Relaxed structures from a DFT study of an O vacancy holding one H in amorphous In-Al oxide (In:Al = 2:1)

They can include metastable forms and reference structures, such as a clean host or a free molecule. Learned potentials proposed many of the starting structures, and made any amorphous part.

A periodic cell (Al20HIn40O89, charge +1), relaxed in r2SCAN:
150
Lattice="12.325 0 0 0 12.325 0 0 0 12.325" pbc="T T T"
O 9.886 7.574 0.067
O 3.121 2.836 0.238
O 8.678 0.068 0.31
O 10.45 2.366 0.302
In 4.835 5.24 0.327
O 4.289 9.439 0.293
O 11.766 9.783 0.285
In 1.79 4.686 0.459
Al 5.837 8.53 0.546
O 12.27 5.705 0.654
In 2.53 8.384 0.685
Al 9.653 3.881 0.845
In 4.826 1.725 0.914
O 7.954 3.112 1.008
O 3.138 6.4 1.154
Al 11.331 1.125 1.254
O 3.742 12.186 1.335
O 0.69 1.72 1.427
O 6.773 10.085 1.369
O 8.831 5.441 1.451
Al 9.44 7.045 1.692
O 9.597 9.93 1.838
In 8.155 1.236 1.968
Al 11.277 10.127 2.027
In 1.829 11.589 2.045
O 11.813 11.815 2.025
O 5.364 4.447 2.18
O 6.167 0.791 2.339
O 10.734 4.026 2.333
O 5.502 7.756 2.265
O 1.912 9.489 2.286
O 8.073 7.807 2.446
In 5.199 11.201 2.448
O 1.281 4.497 2.529
Al 11.922 5.364 2.503
Al 8.085 9.562 2.482
In 7.371 4.601 2.566
O 10.117 1.295 2.74
O 10.858 6.892 2.723
O 3.599 2.37 2.975
In 1.468 2.477 3.225
In 3.798 7.091 3.204
H 4.653 9.668 3.198
Al 4.334 3.912 3.476
O 1.771 7.163 3.611
O 12.004 9.657 3.568
Al 6.658 7.705 3.657
O 1.468 0.299 3.759
O 8.003 2.931 3.773
O 3.484 5.272 4.045
Al 1.221 8.801 3.999
O 7.199 9.491 4.029
In 11.375 0.108 4.106
In 10.178 3.145 4.136
O 7.054 6 4.132
O 12.056 2.122 4.441
Al 1.676 5.427 4.441
O 12.182 5.372 4.361
O 4.123 11.694 4.393
In 4.357 1.339 4.744
O 9.804 11.158 4.709
O 5.244 3.271 4.803
In 10.822 6.922 4.855
O 5.24 7.776 4.945
O 2.433 9.639 5.033
Al 6.875 2.706 5.129
O 1.955 3.592 5.153
O 9.507 5.204 5.226
In 4.62 9.806 5.25
O 6.402 1.054 5.422
In 2.076 11.63 5.52
Al 7.796 5.484 5.628
O 0.146 8.211 5.561
O 9.493 8.487 5.724
In 11.181 9.886 5.722
In 8.16 10.283 5.754
O 12.306 11.741 5.956
O 2.144 6.084 6.125
O 2.814 1.251 6.209
O 10.196 2.514 6.188
In 0.644 2.281 6.341
O 7.347 3.925 6.27
O 6.188 10.773 6.388
In 3.068 4.367 6.823
O 7.42 6.625 6.898
Al 6.543 0.216 6.967
In 5.325 7.09 7.022
In 10.45 4.514 7.059
O 8.33 11.99 7.112
O 10.929 6.598 7.178
O 0.095 4.054 7.281
In 0.732 7.028 7.261
O 4.296 9.079 7.288
O 4.897 5.09 7.399
In 9.149 1.653 7.736
In 9.131 7.666 7.705
O 2.202 11.275 7.683
O 10.857 10.169 7.832
O 7.103 1.741 7.901
O 7.842 9.29 8.042
O 5.109 0.017 8.137
O 0.705 1.268 8.181
In 6.507 3.846 8.231
In 12.25 11.704 8.227
In 3.014 0.937 8.303
Al 2.968 9.811 8.255
O 9.041 3.806 8.414
O 2.548 3.24 8.514
O 1.646 8.641 8.46
In 5.838 10.178 8.585
In 9.112 10.86 8.85
O 1.513 6.035 8.987
O 10.176 0.47 9.159
O 5.081 2.646 9.208
In 0.635 4.121 9.249
O 5.153 7.326 9.18
O 8.854 6.707 9.577
O 11.017 5 9.727
O 3.95 10.205 9.687
O 7.199 11.41 9.746
In 6.216 1.002 9.843
Al 9.125 4.903 9.803
In 3.21 6.873 9.845
Al 0.744 8.828 9.978
O 0.395 10.567 10.043
O 7.161 4.763 10.066
O 2.951 0.96 10.424
In 6.928 7.064 10.364
O 11.534 8.116 10.403
In 3.606 3.196 10.462
O 7.896 2.064 10.62
O 9.518 10.235 10.852
In 9.714 1.128 11.115
O 1.065 3.458 11.125
O 3.382 5.202 11.098
O 1.968 8.132 11.063
In 11.18 6.242 11.324
O 6.78 8.978 11.337
Al 7.441 3.526 11.511
O 9.162 4.399 11.498
In 3.809 11.303 11.509
Al 10.489 9.009 11.583
O 5.521 0.216 11.692
Al 0.12 11.132 11.669
O 11.722 0.392 11.791
In 1.431 1.5 11.812
In 7.613 10.838 11.777
O 5.685 3.376 11.967
O 5.993 6.814 12.199
O 1.737 11.495 12.233

A periodic cell (Al20HIn40O89, charge +1), relaxed in HSE06:
150
Lattice="12.325 0 0 0 12.325 0 0 0 12.325" pbc="T T T"
O 9.918 7.575 0.071
O 3.111 2.822 0.235
O 8.673 0.046 0.279
O 10.43 2.356 0.309
In 4.821 5.222 0.335
O 4.307 9.438 0.277
O 11.77 9.8 0.281
In 1.783 4.659 0.485
Al 5.848 8.521 0.557
O 12.275 5.682 0.677
In 2.579 8.361 0.692
Al 9.632 3.872 0.849
In 4.815 1.713 0.884
O 7.949 3.103 1.027
O 3.13 6.375 1.168
Al 11.326 1.121 1.254
O 3.748 12.168 1.342
O 0.67 1.743 1.425
O 8.817 5.436 1.442
O 6.785 10.101 1.371
Al 9.434 7.035 1.685
In 8.155 1.218 1.923
O 9.603 9.924 1.851
Al 11.283 10.127 2.023
In 1.844 11.565 2.038
O 11.816 11.817 2.029
O 5.356 4.493 2.209
O 6.176 0.796 2.298
O 10.708 4.014 2.347
O 5.48 7.768 2.274
O 1.924 9.476 2.263
O 8.045 7.801 2.394
In 5.219 11.224 2.444
O 1.266 4.473 2.544
Al 11.903 5.345 2.516
Al 8.088 9.55 2.477
In 7.367 4.603 2.572
O 10.095 1.27 2.737
O 10.834 6.874 2.731
O 3.593 2.373 2.993
In 1.463 2.46 3.233
In 3.81 7.052 3.222
H 4.728 9.689 3.202
Al 4.329 3.909 3.484
O 1.792 7.163 3.622
O 12.019 9.646 3.55
O 1.49 0.292 3.732
Al 6.653 7.71 3.651
O 7.995 2.971 3.796
Al 1.236 8.8 3.989
O 7.244 9.459 4.04
In 11.384 0.084 4.099
In 10.157 3.092 4.12
O 3.464 5.252 4.07
O 7.062 6.016 4.123
Al 1.658 5.425 4.449
O 12.172 5.381 4.362
O 4.144 11.705 4.397
O 12.047 2.085 4.457
In 4.369 1.346 4.748
O 9.823 11.154 4.733
O 5.239 3.277 4.81
In 10.822 6.926 4.857
O 5.227 7.778 4.941
O 2.455 9.647 5.009
Al 6.875 2.742 5.15
O 1.93 3.58 5.172
In 4.634 9.812 5.239
O 9.493 5.248 5.25
O 6.409 1.085 5.42
In 2.1 11.632 5.493
Al 7.784 5.513 5.631
O 0.149 8.213 5.556
O 9.519 8.49 5.739
In 11.193 9.878 5.719
In 8.176 10.284 5.767
O 0.018 11.697 5.918
O 2.096 6.067 6.137
O 2.836 1.237 6.205
O 10.131 2.535 6.163
In 0.642 2.285 6.346
O 7.32 3.967 6.297
O 6.201 10.795 6.362
In 3.051 4.375 6.817
O 7.398 6.67 6.881
Al 6.56 0.244 6.955
In 10.428 4.521 7.033
In 5.318 7.095 7.026
O 8.328 12.017 7.114
O 10.934 6.602 7.198
O 0.036 4.001 7.323
In 0.723 7.052 7.268
O 4.331 9.09 7.287
O 4.872 5.101 7.385
In 9.139 1.684 7.746
In 9.116 7.664 7.701
O 2.229 11.259 7.665
O 10.872 10.21 7.822
O 7.096 1.772 7.902
O 7.877 9.334 8.006
O 5.134 0.03 8.127
O 0.714 1.219 8.131
In 6.46 3.854 8.242
In -0.001 11.65 8.19
In 2.997 0.935 8.29
Al 2.998 9.806 8.257
O 9.082 3.812 8.43
O 2.52 3.256 8.496
O 1.664 8.65 8.463
In 5.856 10.239 8.541
In 9.127 10.895 8.839
O 1.506 6.057 8.989
O 10.126 0.506 9.176
O 5.062 2.652 9.236
O 5.134 7.288 9.184
In 0.619 4.162 9.26
O 8.816 6.706 9.56
O 3.981 10.229 9.674
In 6.214 1.004 9.838
Al 9.129 4.91 9.814
O 11.018 5.021 9.789
O 7.199 11.397 9.774
In 3.213 6.838 9.864
Al 0.788 8.826 9.996
O 0.421 10.562 10.047
O 7.149 4.756 10.054
O 2.888 0.985 10.39
In 3.552 3.18 10.449
In 6.901 7.038 10.373
O 11.585 8.107 10.426
O 7.867 2.057 10.639
O 9.549 10.206 10.82
In 9.694 1.145 11.116
O 1.075 3.465 11.116
O 3.37 5.177 11.109
O 2.013 8.131 11.07
In 11.216 6.253 11.36
O 6.838 8.927 11.38
Al 7.427 3.525 11.511
O 9.129 4.378 11.5
In 3.805 11.294 11.506
Al 10.522 9.002 11.574
O 5.433 0.277 11.653
Al 0.128 11.144 11.665
O 11.723 0.398 11.79
In 1.408 1.506 11.815
In 7.684 10.768 11.769
O 5.689 3.39 12.006
O 5.934 6.81 12.187
O 1.743 11.515 12.231

A periodic cell (Al20HIn40O89, charge +1), relaxed in r2SCAN:
150
Lattice="12.325 0 0 0 12.325 0 0 0 12.325" pbc="T T T"
O 3.036 2.859 0.107
O 9.892 7.529 0.097
O 8.682 0.15 0.23
O 10.512 2.451 0.269
In 4.787 5.287 0.344
O 11.877 9.781 0.311
In 1.734 4.682 0.398
O 4.452 9.619 0.468
O 12.189 5.621 0.631
In 2.642 8.503 0.738
Al 5.96 8.562 0.662
In 4.726 1.804 0.88
Al 9.674 3.938 0.873
O 7.956 3.204 0.986
O 3.146 6.478 1.174
O 3.673 12.252 1.234
Al 11.298 1.123 1.256
O 0.712 1.61 1.426
O 8.823 5.516 1.511
O 6.986 10.114 1.517
O 9.651 9.814 1.62
Al 9.464 7.121 1.766
In 8.053 1.297 1.873
Al 11.306 10.118 2.025
In 5.278 11.18 2.023
In 1.772 11.692 2.031
O 11.782 11.826 2.195
O 6.09 0.884 2.275
O 5.341 4.617 2.253
O 1.943 9.572 2.325
O 10.687 4.021 2.402
O 5.504 7.917 2.36
O 1.276 4.469 2.476
Al 11.92 5.322 2.506
O 9.994 1.314 2.567
In 7.367 4.656 2.597
O 8.222 7.922 2.704
O 3.621 2.411 2.786
O 10.906 6.862 2.753
Al 8.355 9.728 2.835
In 1.453 2.462 3.219
In 3.864 6.978 3.228
Al 4.331 3.864 3.466
O 11.966 9.522 3.554
O 1.847 7.173 3.673
Al 6.683 7.759 3.722
O 2.029 0.432 3.765
O 7.94 2.944 3.764
O 4.529 11.305 3.915
Al 1.252 8.806 4.008
O 3.453 5.183 4.103
In 10.735 0.116 4.162
In 10.104 3.146 4.207
O 7.027 6.031 4.177
O 7.005 9.485 4.153
O 9.356 10.708 4.17
O 11.967 2.011 4.315
In 4.368 1.021 4.372
O 12.218 5.327 4.374
Al 1.683 5.449 4.499
O 5.108 3.106 4.801
In 10.839 6.855 4.874
O 5.144 7.746 4.973
O 2.413 9.751 5.04
Al 6.767 2.634 5.093
H 9.457 0.961 5.188
O 1.906 3.475 5.167
O 9.506 5.187 5.309
In 4.602 9.783 5.295
O 6.364 0.959 5.372
O 0.188 8.162 5.577
In 11.125 9.765 5.624
In 1.86 11.69 5.552
Al 7.776 5.455 5.65
O 9.455 8.441 5.736
O 12.064 11.661 5.732
In 8.019 10.172 5.845
O 3.205 0.916 6.129
O 7.271 3.876 6.196
O 2.2 6.009 6.184
In 0.34 2.46 6.261
O 10.442 2.727 6.378
O 6.075 10.778 6.496
In 3.198 4.225 6.692
O 7.392 6.593 6.933
Al 6.488 0.212 6.963
In 5.286 7.072 7.064
O 8.31 11.902 7.085
O 10.935 6.701 7.21
O 0.169 4.28 7.278
In 10.458 4.658 7.284
In 0.767 6.967 7.292
O 4.247 9.047 7.326
O 4.917 5.065 7.434
In 9.186 1.559 7.522
In 9.094 7.666 7.731
O 10.791 10.19 7.734
O 2.071 11.233 7.69
O 0.707 1.222 7.886
O 7.171 1.697 7.856
O 7.802 9.291 8.045
In 3.019 0.927 8.2
In 6.598 3.851 8.225
In 12.199 11.68 8.182
O 5.158 0.032 8.265
Al 2.92 9.804 8.26
O 8.846 3.916 8.387
O 2.603 3.2 8.465
O 1.645 8.605 8.498
In 5.813 10.218 8.657
In 9.107 10.851 8.873
O 10.178 0.497 9.1
O 1.465 6.097 9.122
O 5.211 2.681 9.241
In 0.705 4.15 9.227
O 5.163 7.349 9.24
O 10.943 4.965 9.604
O 8.841 6.75 9.612
O 3.905 10.228 9.699
Al 9.037 4.937 9.82
In 6.32 1.001 9.873
In 3.212 6.91 9.88
O 7.257 11.365 9.872
Al 0.769 8.8 10.03
O 0.345 10.542 10.004
O 7.129 4.841 10.172
O 2.859 0.975 10.316
In 3.668 3.201 10.399
In 6.922 7.078 10.446
O 11.601 8.044 10.502
O 7.916 2.185 10.631
O 9.677 10.183 10.833
In 9.741 1.248 11.066
O 0.894 3.451 11.105
O 3.339 5.203 11.105
O 2.083 8.255 11.113
In 11.078 6.146 11.299
In 3.736 11.462 11.416
O 9.225 4.522 11.529
O 6.896 8.96 11.461
Al 7.403 3.604 11.557
Al 0.088 11.131 11.623
O 5.423 0.369 11.666
Al 10.569 8.957 11.685
O 11.649 0.365 11.815
In 1.378 1.521 11.764
In 7.901 10.709 11.891
O 5.647 3.449 12.023
O 1.69 11.544 12.183
O 5.977 6.859 12.297

A periodic cell (Al20HIn40O89, charge +1), relaxed in HSE06:
150
Lattice="12.325 0 0 0 12.325 0 0 0 12.325" pbc="T T T"
O 3.038 2.834 0.099
O 9.916 7.539 0.113
O 8.657 0.133 0.186
O 10.513 2.455 0.262
O 11.873 9.792 0.301
In 1.721 4.647 0.416
In 4.777 5.276 0.36
O 4.469 9.612 0.475
O 12.17 5.567 0.643
In 2.688 8.483 0.745
Al 5.968 8.555 0.675
In 4.726 1.796 0.874
Al 9.665 3.931 0.883
O 7.964 3.195 0.999
Al 11.311 1.126 1.244
O 3.148 6.466 1.194
O 3.685 12.231 1.224
O 0.71 1.635 1.42
O 8.809 5.514 1.507
O 6.992 10.12 1.526
O 9.657 9.847 1.636
In 8.058 1.275 1.822
Al 9.466 7.108 1.771
Al 11.318 10.123 2.017
In 5.289 11.181 2.019
In 1.79 11.675 2.022
O 6.109 0.873 2.23
O 11.816 11.824 2.184
O 5.337 4.648 2.283
O 1.946 9.564 2.296
O 10.65 4.001 2.434
O 5.511 7.909 2.372
O 9.986 1.267 2.523
O 1.265 4.445 2.482
Al 11.898 5.289 2.523
In 7.365 4.657 2.604
O 8.228 7.929 2.692
O 3.632 2.402 2.791
O 10.893 6.835 2.766
Al 8.367 9.727 2.844
In 1.456 2.447 3.231
In 3.887 6.953 3.242
Al 4.326 3.859 3.474
O 11.977 9.505 3.533
O 2.034 0.421 3.745
O 1.878 7.18 3.681
Al 6.697 7.766 3.726
O 7.928 2.975 3.781
O 4.566 11.312 3.915
Al 1.265 8.807 3.991
In 10.75 0.106 4.136
O 3.44 5.171 4.116
In 10.069 3.073 4.211
O 7.048 6.045 4.176
O 7.04 9.48 4.169
O 9.383 10.703 4.199
O 11.964 2.005 4.315
In 4.38 1.021 4.384
O 12.221 5.335 4.374
Al 1.676 5.461 4.496
O 5.105 3.098 4.799
In 10.841 6.847 4.881
O 5.149 7.759 4.98
O 2.431 9.758 5.013
H 9.457 1.031 5.069
Al 6.762 2.658 5.106
O 1.898 3.45 5.19
O 9.505 5.2 5.343
In 4.611 9.792 5.294
O 6.371 0.982 5.372
In 1.859 11.68 5.529
O 0.183 8.168 5.572
In 11.124 9.763 5.597
Al 7.776 5.47 5.657
O 9.476 8.435 5.742
O 12.075 11.638 5.679
In 8.034 10.191 5.858
O 3.218 0.863 6.121
O 7.246 3.904 6.216
O 2.153 6.001 6.187
In 0.311 2.454 6.26
O 10.412 2.71 6.387
O 6.086 10.802 6.486
In 3.154 4.247 6.712
O 7.38 6.613 6.931
Al 6.503 0.24 6.957
In 5.286 7.075 7.069
O 8.319 11.948 7.076
O 10.942 6.699 7.23
O 0.128 4.231 7.313
In 10.444 4.66 7.275
In 0.761 7.003 7.294
O 4.27 9.061 7.33
O 4.89 5.075 7.415
In 9.169 1.607 7.591
In 9.085 7.666 7.722
O 10.79 10.236 7.711
O 2.074 11.209 7.677
O 0.708 1.172 7.831
O 7.156 1.73 7.862
O 7.834 9.326 8.01
In 2.988 0.92 8.179
In 6.572 3.873 8.237
In 12.239 11.638 8.164
O 5.169 0.062 8.255
Al 2.936 9.798 8.268
O 8.854 3.927 8.399
O 2.586 3.191 8.459
O 1.654 8.608 8.511
In 5.816 10.277 8.624
In 9.11 10.879 8.864
O 10.14 0.522 9.131
O 1.494 6.094 9.09
In 0.687 4.184 9.242
O 5.144 7.311 9.242
O 5.216 2.719 9.291
O 10.94 4.989 9.642
O 8.807 6.759 9.599
O 3.923 10.254 9.69
Al 9.032 4.953 9.83
In 6.315 1.017 9.87
In 3.217 6.877 9.906
O 7.248 11.36 9.868
O 0.354 10.534 10.011
Al 0.796 8.796 10.054
O 7.125 4.846 10.173
O 2.821 0.974 10.286
In 3.624 3.186 10.39
In 6.896 7.069 10.451
O 11.637 8.026 10.524
O 7.905 2.189 10.64
O 9.681 10.158 10.808
In 9.726 1.258 11.078
O 0.924 3.444 11.09
O 3.319 5.18 11.13
O 2.115 8.246 11.122
In 11.076 6.144 11.333
In 3.727 11.481 11.4
O 9.204 4.52 11.538
O 6.936 8.924 11.497
O 5.377 0.406 11.63
Al 7.401 3.61 11.564
Al 0.09 11.14 11.622
Al 10.588 8.954 11.67
O 11.652 0.373 11.811
In 1.372 1.516 11.765
In 7.925 10.671 11.885
O 5.663 3.465 12.074
O 1.691 11.565 12.176
O 5.916 6.866 12.277

A periodic cell (Al20HIn40O89, charge +1), relaxed in r2SCAN:
150
Lattice="12.325 0 0 0 12.325 0 0 0 12.325" pbc="T T T"
O 6.17 6.798 0.012
O 2.967 2.975 0.096
O 9.849 7.548 0.109
O 1.802 10.846 0.062
O 8.727 0.031 0.326
O 10.502 2.329 0.309
In 1.769 4.838 0.417
In 4.791 5.395 0.382
O 11.694 9.757 0.361
O 4.418 9.542 0.49
Al 5.911 8.507 0.602
O 12.23 5.775 0.694
In 2.53 8.682 0.659
Al 9.689 3.857 0.843
In 4.677 1.925 0.899
O 7.966 3.131 0.97
O 3.627 0.02 1.116
O 3.1 6.55 1.131
Al 11.352 1.054 1.295
O 0.741 1.61 1.44
O 6.936 9.874 1.437
O 8.874 5.404 1.494
Al 9.46 7.015 1.748
In 5.287 11.201 1.804
In 8.091 1.249 1.914
O 9.632 9.925 2.035
Al 11.314 10.085 2.114
In 1.893 11.592 2.101
O 6.076 0.916 2.196
O 5.339 4.526 2.206
O 11.889 11.787 2.199
O 10.78 3.99 2.321
O 5.454 7.82 2.356
O 1.295 4.506 2.511
In 7.354 4.606 2.547
Al 11.944 5.352 2.521
O 2.085 9.484 2.5
O 8.122 7.721 2.608
O 10.043 1.255 2.696
Al 8.146 9.477 2.671
O 3.633 2.433 2.804
O 10.881 6.862 2.778
In 1.514 2.476 3.192
In 3.73 7.058 3.177
Al 4.349 3.894 3.5
O 12.038 9.575 3.635
O 7.991 2.906 3.739
Al 6.611 7.662 3.726
O 2.068 0.416 3.788
O 1.766 7.145 3.771
O 4.608 11.287 3.774
In 11.093 0.094 4.145
In 10.153 3.19 4.119
O 3.462 5.226 4.085
Al 1.288 8.819 4.108
O 6.972 5.945 4.16
O 7.148 9.402 4.151
In 4.438 1 4.346
O 12.024 2.024 4.282
O 12.182 5.306 4.405
Al 1.676 5.397 4.524
O 5.177 3.081 4.765
O 9.691 11.059 4.759
In 10.865 6.921 4.889
O 5.16 7.781 4.975
Al 6.824 2.62 5.081
O 2.484 9.752 5.139
O 1.919 3.46 5.189
O 9.511 5.18 5.239
O 6.444 0.935 5.326
In 4.657 9.826 5.262
Al 7.784 5.446 5.613
In 1.98 11.708 5.627
O 0.201 8.225 5.658
O 9.506 8.459 5.756
In 11.176 9.867 5.76
O 12.23 11.766 5.841
In 8.097 10.224 5.86
O 3.286 0.955 6.16
In 0.345 2.356 6.244
O 10.32 2.507 6.202
O 7.344 3.863 6.18
O 2.146 5.945 6.224
O 6.136 10.796 6.446
In 3.134 4.192 6.808
Al 6.509 0.227 6.945
O 7.401 6.563 6.913
In 5.277 7.086 7.032
In 10.443 4.575 7.127
O 8.326 11.984 7.149
O 10.93 6.626 7.175
O 0.089 4.113 7.301
O 4.913 5.07 7.307
In 0.754 6.987 7.302
O 4.309 9.094 7.348
In 9.165 1.632 7.713
In 9.099 7.646 7.711
O 7.126 1.756 7.818
O 10.877 10.242 7.848
O 2.116 11.259 7.755
O 0.722 1.263 7.933
O 7.841 9.312 8.027
In 6.579 3.918 8.146
O 5.131 0.023 8.219
In 2.998 0.967 8.278
Al 2.96 9.818 8.288
In 12.294 11.718 8.331
O 8.974 3.815 8.379
O 1.674 8.614 8.502
O 2.566 3.196 8.625
In 5.829 10.22 8.672
In 9.12 10.871 8.878
O 5.133 2.746 9.021
O 1.443 6.075 9.082
O 10.209 0.507 9.194
O 5.141 7.255 9.197
In 0.663 4.144 9.257
O 10.963 5.027 9.63
O 8.84 6.723 9.578
O 3.927 10.235 9.737
In 6.261 1.081 9.768
Al 9.107 4.913 9.789
In 3.186 6.899 9.849
O 7.222 11.471 9.797
Al 0.745 8.773 10.012
O 7.186 4.785 10.066
O 0.336 10.502 10.089
O 2.257 0.624 10.303
In 6.917 7.051 10.39
In 3.889 3.236 10.501
O 11.541 8.056 10.456
O 7.887 2.099 10.659
O 9.498 10.158 10.855
In 9.706 1.115 11.147
O 3.402 5.244 11.095
O 1.988 8.123 11.098
O 4.759 1.09 11.22
O 0.695 3.661 11.222
In 11.133 6.164 11.33
O 6.699 8.961 11.266
In 3.616 11.58 11.354
Al 7.436 3.588 11.523
O 9.217 4.426 11.498
Al 10.49 8.957 11.612
In 1.251 1.743 11.739
Al 0.19 11.034 11.74
In 7.646 10.758 11.804
O 11.793 0.296 11.894
O 5.669 3.573 11.98
H 5.946 11.597 12.243

A periodic cell (Al20HIn40O89, charge +1), relaxed in HSE06:
150
Lattice="12.325 0 0 0 12.325 0 0 0 12.325" pbc="T T T"
O 6.126 6.78 0.01
O 1.807 10.862 0.04
O 2.971 2.957 0.111
O 9.872 7.558 0.117
O 8.723 0.017 0.3
O 10.479 2.324 0.311
In 1.767 4.809 0.45
In 4.781 5.364 0.384
O 11.686 9.784 0.351
O 4.44 9.512 0.517
Al 5.932 8.486 0.635
O 12.236 5.75 0.712
In 2.567 8.661 0.656
Al 9.664 3.854 0.847
In 4.679 1.903 0.898
O 7.954 3.126 0.986
O 3.634 0 1.105
O 3.099 6.521 1.137
Al 11.348 1.061 1.294
O 0.722 1.642 1.44
O 8.857 5.406 1.487
O 6.933 9.887 1.467
Al 9.455 7.012 1.749
In 5.288 11.191 1.797
In 8.096 1.233 1.874
O 9.638 9.914 2.05
Al 11.316 10.091 2.106
In 1.9 11.571 2.082
O 6.093 0.902 2.164
O 5.335 4.534 2.221
O 11.887 11.793 2.186
O 10.75 3.985 2.331
O 5.454 7.805 2.382
O 1.283 4.483 2.535
Al 11.925 5.335 2.532
O 2.066 9.478 2.462
In 7.35 4.61 2.554
O 8.109 7.721 2.588
O 10.026 1.239 2.696
Al 8.151 9.472 2.677
O 3.639 2.408 2.819
O 10.864 6.846 2.787
In 1.514 2.45 3.208
In 3.743 7.018 3.18
Al 4.346 3.877 3.502
O 12.046 9.575 3.618
Al 6.618 7.664 3.741
O 2.037 0.391 3.758
O 7.994 2.943 3.762
O 1.788 7.145 3.762
O 4.631 11.294 3.774
In 11.104 0.077 4.128
In 10.136 3.16 4.114
O 3.45 5.202 4.09
Al 1.295 8.816 4.084
O 6.987 5.951 4.162
O 7.18 9.386 4.171
O 12.008 2.009 4.291
In 4.472 0.995 4.356
O 12.173 5.312 4.403
Al 1.661 5.389 4.508
O 5.186 3.076 4.759
O 9.702 11.065 4.776
In 10.864 6.919 4.892
O 5.171 7.788 4.996
Al 6.831 2.648 5.095
O 2.503 9.75 5.104
O 1.903 3.442 5.21
O 6.465 0.959 5.324
O 9.509 5.194 5.259
In 4.665 9.826 5.254
Al 7.785 5.458 5.62
O 0.199 8.228 5.643
In 1.985 11.693 5.597
In 11.179 9.862 5.748
O 9.53 8.454 5.762
O 12.248 11.731 5.805
In 8.109 10.237 5.868
O 3.301 0.908 6.133
In 0.319 2.366 6.245
O 10.298 2.517 6.197
O 7.323 3.891 6.207
O 2.096 5.937 6.21
O 6.139 10.819 6.427
In 3.094 4.227 6.825
Al 6.527 0.254 6.939
O 7.397 6.587 6.906
In 5.29 7.092 7.045
In 10.432 4.586 7.116
O 8.323 12.008 7.15
O 10.94 6.629 7.191
O 4.884 5.087 7.307
In 0.755 7.019 7.296
O 0.047 4.073 7.351
O 4.325 9.107 7.355
In 9.16 1.657 7.724
In 9.093 7.648 7.706
O 2.129 11.249 7.737
O 7.128 1.783 7.822
O 10.874 10.276 7.832
O 0.733 1.217 7.876
O 7.866 9.339 7.991
O 5.14 0.057 8.198
In 2.973 0.974 8.241
In 6.549 3.932 8.16
Al 2.971 9.82 8.296
In 0 11.685 8.296
O 9.008 3.828 8.395
O 1.671 8.63 8.503
O 2.555 3.192 8.609
In 5.821 10.282 8.611
In 9.12 10.892 8.872
O 5.13 2.758 9.049
O 1.483 6.08 9.043
O 10.17 0.531 9.204
O 5.136 7.239 9.208
In 0.662 4.185 9.276
O 8.811 6.729 9.566
O 10.971 5.061 9.697
O 3.944 10.272 9.726
In 6.256 1.086 9.762
Al 9.113 4.928 9.803
O 7.202 11.458 9.783
In 3.201 6.868 9.87
Al 0.769 8.789 10.027
O 7.179 4.783 10.058
O 0.35 10.516 10.083
O 2.281 0.68 10.293
In 6.905 7.043 10.408
In 3.867 3.207 10.512
O 11.571 8.072 10.481
O 7.865 2.088 10.672
O 9.49 10.155 10.835
In 9.688 1.126 11.146
O 3.393 5.215 11.103
O 2.023 8.127 11.092
O 4.772 1.083 11.226
O 0.733 3.659 11.218
O 6.762 8.916 11.338
In 3.604 11.611 11.331
In 11.154 6.196 11.367
Al 7.426 3.584 11.519
O 9.182 4.407 11.502
Al 10.49 8.974 11.607
In 1.24 1.744 11.746
Al 0.191 11.05 11.734
In 7.632 10.748 11.792
O 11.805 0.316 11.887
O 5.664 3.561 11.994
H 5.941 11.575 12.223
